According to PBEsol, a two-dimensional (2D) nanosheet of CrTaSe<sub>4</sub> (+0.8% uniaxial strain along a shortest lattice vector) has an in-plane transverse strain of -0.066 %. According to PBE, a two-dimensional (2D) nanosheet of NbMoS<sub>3</sub>Se (+1.5% uniaxial strain along a shortest lattice vector) has an in-plane transverse strain of -0.392 %. At the PBE level, a sheet of Hg6Si2O7 (-1.2% uniaxial strain along a shortest lattice vector) shows an in-plane transverse strain of 0.404 %. According to PBEsol, a sheet of VHfS2Se2 (+1% uniaxial strain along a shortest lattice vector) has an in-plane transverse strain of -0.192 %.